bilayer-stepped 4H-SiC(0001), otherwise H-saturated, reaction SiHCl(g) → SiHCl* (addition to dangling bonds; the Si atom bridges the two sites) at an atom of a step's edge and the lower terrace's nearest (bare C and bare Si), 2.62 nm² cell by r²SCAN+rVV10 -> new Si-C bond length in the product 1.93 Å, Si–Si distance for the bond formed in the reaction, in the product 2.53 Å